Simulation summary

Calculations on the gas-phase protolysis In(CH3)3 + CH3OH → In(CH3O)(CH3)2 + CH4 with transition-state theory with Eckart tunneling on CCSD(T)//ωB97X-D3(BJ) (remark: the same calculation in ωB97M-V missed its lab check on rates; its basis overbinds saddles with such heavy atoms, so the barrier is probably too low) yield a log10(k∞/cm³ molecule⁻¹ s⁻¹) at 100 °C of -18.3, a log10(k∞/cm³ molecule⁻¹ s⁻¹) at 200 °C of -17.6, a log10(k∞/cm³ molecule⁻¹ s⁻¹) at 300 °C of -17.0 and a log10(k∞/cm³ molecule⁻¹ s⁻¹) at 400 °C of -16.6.